Li2CuI3 (Cc) by r2SCAN+rVV10 → calculated least direct gap 3.06 eV, calculated band gap with spin-orbit coupling 2.98 eV
rhombohedral Ba3 Lu4 O9 (R3, No. 146) by r2SCAN meta-GGA → electron density of states mass 0.56 m_e, effective density of conduction states at 300 K 1.1e+19 per cm³, distance to the next conduction band 0.64 eV, hole mass 3.0 m_e, hole density of states mass 3.9 m_e, effective density of valence states at 300 K 1.9e+20 per cm³
tetragonal Co3 Cr1 Mn4 (P4/mmm, No. 123) by r2SCAN meta-GGA → colour CIELAB (L*) 76, colour CIELAB (a*) 0.00, colour CIELAB (b*) -2, colour CIELAB (C*) 2
Y2ScSe4 (Imma) by r2SCAN+rVV10 → bulk modulus 62 GPa
Ba8Pd2Pt (C2/m) by r2SCAN meta-GGA → states at the Fermi level 0.67 per eV per atom
hexagonal Au1 Pb1 Sb1 (P6<sub>3</sub>mc, No. 186) by r2SCAN+rVV10 → mean Bader basin volume (Au) 26.0 Å³, mean Bader basin volume (Pb) 26.9 Å³, mean Bader basin volume (Sb) 27.8 Å³
ZrTiMn (Imma) by r2SCAN meta-GGA → interband ε2 (3 eV) 13, interband ε2 (5 eV) 10
monoclinic Ga8 Pt3 Y3 (C2/m, No. 12) by r2SCAN meta-GGA → permittivity at 633 nm (ε1) -1.5, permittivity at 633 nm (ε2) 25